Calculations on gallium on the arsenic site next to carbon at the arsenic position in GaAs (charge 0, spin 1/2, about Cs symmetry, nucleus: Ga with 3 Ga at 2.38 to 2.52 Å, part of the defect and with the most spin) with DFT-HSE06 (remark: probably depends on the cell's size; the isotropic part lacks core polarization) yield a principal value of A(⁶⁹Ga) closest to zero of 48.9 MHz, an intermediate-magnitude principal value of the ⁶⁹Ga hyperfine tensor of -191 MHz and a principal value of A(⁶⁹Ga) with the greatest magnitude of -219 MHz.

With DFT-r2SCAN, we obtain for a sulfur substitutional next to an aluminum substitutional in Ge (at the measured lattice, charge +1, atom: Ge with 3 Ge at 2.43 to 2.46 Å and 1 Al at 2.45 Å, 2.5 Å from the defect) a ground-state Bader charge of Ge of -0.49 e and a change in Ge Bader charge relative to the perfect crystal of -0.49 e.

Calculations on hafnium at the zirconium position in monoclinic ZrO2 with DD-RSH-CAM yield a Hf–O nearest-neighbour bond length for charge 0 of 2.05 Å and a magnitude of the Hf displacement from its lattice site for defect charge 0 of 0.00 Å.

With HSE06 on r2SCAN geometries, we obtain for an H atom (of a hydroxyl; nearest O at 0.969 and 2.42 Å; its O has Zn at 2.01 Å (which has 4 O), Zn at 2.04 Å (4 O), Zn at 2.05 Å (4 O)) at interstitial H (charge +1; as a hydroxyl; nearest metals Zn at 2.4 Å, Zn at 2.5 Å, Zn at 2.6 Å, Zn at 3.2 Å and Zn at 3.2 Å) in gallium zinc oxide (amorphous, 1 Ga per 2 Zn) (remark: such values missed their lab check, which had only other elements; a learned potential made the glass) a C_Q (e²qQ/h) of ²H of 0.295 MHz and an EFG asymmetry parameter η of 0.04.

With PBEsol ΔSCF on r2SCAN+rVV10 geometries, we obtain for a C atom (bonded to O and Cr, and to Si and Ni of the surface) of intact adsorbed Cr(CO)6 on bare NiSi(010), in the setting Pnma, whose b is the shortest axis (coverage 0.89 per nm²) (remark: not checked against measurements; the thin slab distorts; the surface is metastable, as it has a lower form; at best metastable, as a reacted form is lower) a C 1s BE shift (adsorbate-free surface WF added, ref. C bound to O and Cr in Cr(CO)6 gas) of -4.19 eV.

With DFT-r2SCAN, we obtain for near-interface oxygen vacancy in a-Al2O3/a-SiO2 (in the amorphous Al2O3, 5.2 Å away from interface 1) (remark: one site in one model; one charge is only metastable; the glass itself may hold the carrier; the same calculation in HSE06 missed its lab check) a (0/-1) charge transition level above the VBM of amorphous Al2O3 of 4.41 eV.

Calculations on an N dangling bond (backed by two Si) with added H near the interface of SiO2 on Si3N4 (model 2) (in the amorphous Si3N4, 2.9 Å away from interface 2) with DFT-r2SCAN (remark: one site in one model; a lower structure may be missing; not checked against measurements) yield an E_bind of H (isolated-atom reference, positive = stable against loss of the atom), same charge 0 with and without the atom of 5.11 eV, a detachment energy of hydrogen as a free atom when the Fermi level lies at the valence band edge of amorphous Si3N4 of 5.11 eV, a binding energy of H relative to a free H atom (positive if bound), Fermi level at midgap of amorphous Si3N4 of 3.81 eV and an E_bind of H (isolated-atom reference, positive = stable against loss of the atom), EF at the amorphous Si3N4 CBM of 2.03 eV.

With DFT-r2SCAN, we obtain for F-doped amorphous In-Zn-O (one F_O, In:Zn = 1:3) (O site originally coordinated by three Zn at 1.95, 1.99 and 2.04 Å and one In at 2.08 Å) (remark: a learned potential made the glass; not checked against measurements; one site in one model; one of its charges may have a lower form; may include the glass's own relaxation; the ion has left its site, so it's more like an interstitial near a neutral vacancy; includes a lasting rearrangement of the glass; in a larger cell the conduction band may take its electrons) a charge-state transition level (-1/+1) under the CBM of -1.10 eV.

Calculations on an O vacancy near the interface of amorphous Al2O3 on monolayer MoS2 (2.8 Å into the amorphous Al2O3 from interface 2, at a site bonded to 3 Al, Fermi level at the VBM of monolayer MoS2, against O2 molecules) with HSE06+D3(BJ) (remark: one site in one model; includes a wider rearrangement of the stack; not checked against measurements) yield an E_form(q = +1) of 3.95 eV and an E_form(q = 0) of 6.43 eV.

With LAK on r2SCAN geometries, we obtain for an O atom (bonded to 3 In; 3.18 Å from the defect) at an O vacancy (charge +2; the missing O was bonded to 3 In and 1 Ga; nearest metals In at 2.3 Å, In at 2.4 Å, Ga at 2.4 Å, In at 2.5 Å and Ga at 3.7 Å) in amorphous InGaZnO_x (In/Ga/Zn molar ratio 3/2/1) (remark: such values missed their lab check; a learned potential made the glass) a ¹⁷O quadrupolar coupling constant C_Q of 4.40 MHz.

With optB88-vdW//rev-vdW-DF2, we obtain for SiH2Cl2 adsorbed on Si-terminated CoSi2(111) precovered with 9.0 Cl per nm² (cell cross-section 1.12 nm^2) (remark: the same calculation in rev-vdW-DF2 missed its lab check on clean surfaces; the surface itself rearranges; may include a further rebuilding of the surface) an adsorption energy ΔE_ads (exothermic negative) of -0.38 eV and a change in E_ads with respect to the pristine surface (positive = less strongly bound) of 0.06 eV.

With DFT-r2SCAN, we obtain for a free-standing 0.47 nm diameter [100] nanowire of Al3Hf in #139 (D0₂₂ structure, 4 atoms per repeat, Al3Hf, 300 K, current along the wire axis) (remark: not checked against measurements; magnetic here, unlike the bulk, perhaps spuriously; functionals differ widely on its moments; another spin state competes) a conductance in the ballistic limit (Fermi energy shifted by -0.2 eV) of 2.52 G₀, a conductance in the ballistic limit (Fermi energy shifted by -0.1 eV) of 1.17 G₀, a conductance in the ballistic limit (Fermi energy shifted by +0.1 eV) of 1.22 G₀ and a conductance in the ballistic limit (Fermi energy shifted by +0.2 eV) of 1.46 G₀.

Calculations on an O atom (neighbours Ga at 1.90 Å (which has 4 O), Zn at 1.99 Å (5 O), Ga at 2.00 Å (3 O); 2.53 Å from the defect) at an O vacancy (charge 0; the missing O was bonded to 3 Ga; nearest metals Ga at 2.2 Å, Ga at 2.3 Å, Ga at 2.3 Å, Zn at 2.8 Å and Ga at 3.1 Å) in amorphous InGaZnO_x (In/Ga/Zn molar ratio 1/4/1) (1 eV broadening, energies calibrated against the measured ZnO peak) with LAK with a full core hole on r2SCAN geometries (remark: not checked against measurements; a learned potential made the glass; includes a lasting rearrangement of the glass) yield an O K-edge XAS peak cross-section (1st of 3 peaks) of 1.39 Mb, a σ_abs at O K-edge peak 2 of 3 of 0.64 Mb and an O K-edge absorption cross section at the 3rd of 3 peaks of 0.64 Mb.

Calculations on the etch step (*O)2SiF2 + HCl(g) + NH3(g) → (*O)SiClF2 + *OH + NH3(g) (HCl breaking the Si-O back bond, with NH3 as the proton's relay; once the site has reacted with 1 HF) on amorphous SiO2 slab terminated with OH at an areal density of 4.1 nm⁻² (Si site with initial bond lengths Si-F 1.57, 1.58 Å and Si-O 1.60, 1.61 Å, breaking the 1.61 Å bond, 1.45 nm² cell) with r2SCAN+rVV10 (remark: not checked against measurements; one patch of a glass that a learned potential made; one site of one small amorphous model; the product is barely a minimum; the surface is metastable, as it has a lower form) yield a reaction energy from separated reactants to adsorbed products of -0.71 eV and an energy required to desorb the volatile reaction product of 0.61 eV.

With DD-r2SCAN, we obtain for oxygen at the fluorine position in fluorite CaF2 (total magnetic moment 1 μB for q = 0 and 0 μB for q = -1) (remark: such values missed their lab check) a vertical transition energy for radiative electron capture, initial charge state 0 of 3.81 eV and a vertical valence-band-to-defect transition energy, initial charge 0 of 8.95 eV.

With HISS, we obtain for a threefold-coordinated N with a dangling bond (bonded to two Si and one Ga) near Si3N4/Al0.25Ga0.75N interfaces on polar Al0.25Ga0.75N faces (1.5 Å into the amorphous Si3N4 from interface 1, the metal face, (0001), of Al0.25Ga0.75N against Si3N4, total charge 0, reaction: N-H + H′2 → N-H′ + HH′) (remark: one path at one site in one model; not checked against measurements) an initial state (IS) energy with the noninteracting neutral passivated defect and H2 gas molecule as the reference of 0.81 eV, a saddle-point energy measured from the neutral passivated site and a gas-phase H2 molecule at infinite separation of 2.42 eV and a final-state energy minus the summed energies of the separate neutral passivated site and gas-phase H2 molecule of 0.81 eV.

Calculations on O on N's site next to Si on B's site in h-BN in P63/mmc (at the measured lattice, charge +1, spin 1/2, about Cs symmetry, nucleus: N with 3 B at 1.45 to 1.46 Å, 2.91 Å from the atom with the most spin) with r2SCAN on HSE06 geometries (remark: in a test radical the isotropic part was over 25% off the all-electron value) yield an isotropic hyperfine parameter A_iso of ¹⁴N of 20.1 MHz and a ¹⁴N anisotropic hyperfine constant b (A∥ = a + 2b) of 5.35 MHz.

With DFT-HSE06, we obtain for scandium at the aluminum position next to beryllium at the aluminum position in AlN (spin-1 center in the +1 charge state, symmetry close to C1) a total aluminum spin population of 0.01 electrons, a total beryllium spin population of 0.01 electrons, a total nitrogen spin population of 1.92 electrons and a total scandium spin population of 0.06 electrons.

Calculations on an O atom (bonded to 1 Ga and 2 Zn; 2.75 Å from the defect) at an O vacancy (charge +2; the missing O was bonded to 4 Zn; nearest metals Zn at 2.3 Å, Zn at 2.5 Å, Zn at 2.7 Å, Zn at 2.7 Å and Ga at 3.3 Å) in amorphous Ga-Zn oxide (Ga:Zn = 1:1) with LAK on r2SCAN geometries (remark: such values missed their lab check; a learned potential made the glass) yield a ¹⁷O quadrupolar coupling constant C_Q of 5.42 MHz.

Calculations on Nb on Hf's site next to a vacancy of O in monoclinic HfO2 in P21/c (charge -2, spin 1/2, on the O site with 4 Hf at a mean 2.20 Å, about C1 symmetry, nucleus: Hf with 6 O at 2.10 to 2.22 Å, 3.09 Å from the atom with the most spin) with DD-PBE0 on HSE06 geometries yield an atomic spin population (Voronoi partitioning) of 0.007 electrons.

Calculations on a single Mn adatom at an A step (with a square microfacet) of Ti(0001) with RPBE (remark: the same calculation in r2SCAN+rVV10 missed its lab check on barriers; the adatom is metastable, as it's lower once it enters or rearranges the surface; it may sink or react before it hops; the saddle is unconfirmed; functionals disagree on its spin) yield an upper-terrace diffusion barrier (hopping) of 0.043 eV, an additional step-edge barrier for hopping down, taken as descent saddle energy minus terrace saddle energy of 0.394 eV and an excess energy of the exchange-descent transition state over the terrace-diffusion transition state of 0.366 eV.

With DFT-r2SCAN, we obtain for one additional C atom incorporated in an amorphous Ta50N32O18 matrix (one supercell, lowest-energy site, neighbors Ta 2.09, Ta 2.10, Ta 2.20, Ta 2.21, Ta 2.22, Ta 2.27 Å) (remark: a most stable site has a host atom moved to another place, and a lower one may have been missed; a learned potential made the glass) a lowest of the three normal-mode frequencies of carbon in a rigid host of 595 cm-1, an intermediate of the three vibrational eigenfrequencies of the C atom in a static host of 640 cm-1 and a highest of the three C vibrational frequencies with host atoms fixed of 775 cm-1.

Calculations on interstitial H in zinc-blende GaP in F-43m (net spin 1 μB at charge 0 and 0 μB at charge -1, in a metastable form at charge 0) with DFT-r2SCAN (remark: one charge is never the lowest (negative U); the carrier changes its orbital on the way; from an extrapolated curve; such barriers missed their lab check, and real ones can be far lower) yield a classical barrier to hole trapping by the defect in charge state -1, from configuration-coordinate curves of 0.00 eV.

Calculations on Si2Cl6 adsorbed on Si-terminated IrSi(011) (axes b < a < c) precovered with 3.8 PF3 per nm² (1.57 nm² cell) with rev-vdW-DF2 yield a Bader net charge Q_ads of 0.03 e, a change in surface work function after adsorption of -0.07 eV and a largest harmonic frequency of the adsorbed species of 593 cm-1.

Calculations on a Cl atom (bonded to 2 F, and to O of the surface) of intact adsorbed ClF3 on hydroxylated anatase TiO2(001), with 4.7 terminal OH per nm² (coverage 0.78 per nm²) with r2SCAN on r2SCAN+rVV10 geometries (remark: the real surface's full reconstruction is left out; partly dissociated, with a bond stretched by over 18%) yield a Bader charge on Cl in the ground state of 1.13 e.

With RPBE on r2SCAN geometries, we obtain for V on Al's site in OsAl in Pm-3m (rich limits set by the pure elements or spontaneous vacancies, ignoring other compounds) (remark: not checked against measurements) a solution energy of V under Os-rich conditions, relative to bulk V of -1.11 eV and a solution energy of V under Al-rich conditions, relative to bulk V of -0.38 eV.

Calculations on a Zn atom (bonded to 4 O; 3.94 Å from the defect) at an O vacancy (charge +2; the missing O was bonded to 2 Ga and 1 Zn; nearest metals Zn at 1.9 Å, Ga at 2.5 Å, Ga at 2.8 Å, Ga at 2.8 Å and Ga at 3.2 Å) in gallium zinc oxide (amorphous, 2 Ga per 1 Zn) with DFT-r2SCAN (remark: not checked against measurements; a learned potential made the glass; without the cell's charged background, about 0.2 eV higher per unit of positive charge; with the core hole its sign may differ) yield a Zn 1s binding energy shift without final-state effects, relative to the Zn average in the defect-free film of 0.69 eV and a ΔEB(Zn 1s, initial state) with respect to the same site in the defect-free cell of 0.25 eV.

Calculations on the ligand transfer F* + In(CH3)3 → CH3* + InF(CH3)2, which hands CH3 to a top Zn atom (originally bonded to 4 F and 1 O) on fluorinated wurtzite ZnO(10-10), with 11.9 F per nm² (1.34 nm² cell) with rev-vdW-DF2//r2SCAN+rVV10 (remark: not checked against measurements; the surface is metastable, as it has a lower form) yield an energy of the most stable bound state found, relative to the separated reactants of -1.62 eV and a reaction energy from the deepest bound state found to the separated products of 1.79 eV.

Calculations on lanthanum- and potassium-codoped perovskite SrHfO3, 1 La and 1 K for Sr per 8 formula units (most stable configuration found, fully relaxed, Pm symmetry, pseudocubic a ≤ b ≤ c, clamped single-domain values at 0 K) with r2SCAN+rVV10 with PBEsol's Born charges and ε∞ (remark: this method missed its lab check) yield a smallest principal value of the zero-frequency dielectric tensor of 24.9, a second-largest eigenvalue of the total (electronic + ionic) dielectric tensor of 27.3 and a max. principal static k-value of 29.8.

Calculations on the aqueous [Ba(C3H2O4)(OH)(H2O)5]⁻ ion (dodecahedral, singlet, ligand bound by 2 carboxyl O; ligand, in any protonation state: malonate) with ωB97M-V/SMD//B3LYP-D4 with 12 explicit outer waters (remark: a species may have a lower form) yield a total outer-water charge (IAO) of -0.39 e.

Calculations on an extra Mn atom in amorphous Si3N4 (charge +1, mean over cells' lowest sites) with DFT-r2SCAN (remark: a learned potential made the glass; the guest binds to a flaw of the glass in some cells) yield an electrons lost by Mn according to Bader charge analysis of 1.29 e and a total spin moment of the cell of 4 Bohr magnetons.

With DFT-r2SCAN, we obtain for lead at the gallium position in monoclinic Ga2O3 (net charge -1, at the Ga lattice position having 6 O atoms 1.94 to 2.07 Å away) an O Bader charge (mean of 2 atoms, 2.3 Å from defect centre) of -1.29 e, an O Bader charge (mean of 2 atoms, 2.4 Å from defect centre) of -1.30 e, an O Bader charge (mean of 2 atoms, 2.5 Å from defect centre) of -1.30 e, a Bader charge on a single O atom at 3.0 Å from the defect centre of -1.30 e, a Ga Bader charge (mean of 2 atoms, 3.1 Å from defect centre) of 1.99 e and a Ga Bader charge (mean of 2 atoms, 3.2 Å from defect centre) of 1.89 e.